DFT results

Task: estimate the r2SCAN meta-GGA result for a Ga atom (bonded to 4 O; 3.90 Å from the defect) at an O vacancy holding one H (charge -1; as H on metal; the missing O was bonded to 1 In and 2 Ga; nearest metals Ga at 1.6 Å, Ga at 1.8 Å, In at 2.3 Å, Zn at 3.2 Å and Zn at 3.2 Å) in a-InGaZnO₄ (low density, 4.75 g/cc) (remark: such values missed their lab check; a learned potential made the glass; metals trap two of the electrons, and in HSE06 such forms are almost never as stable as charge +1; the sign means little, as η is near 1).
Answer: ⁷¹Ga C_Q 12.7 MHz and quadrupole asymmetry parameter η 0.95